First-principles data

Formula & Space group & Case & Functional & Remark & Vertical PL energy, conduction band electron captured by the defect at q = 0 [eV] \\
\hline
monoclinic HfO2 & P21/c & interstitial F, net spin 1 μB at charge 0 and 0 μB at charge -1, in a metastable form at charge -1 & r²SCAN & such energies were too low in their lab check & 1.88 \\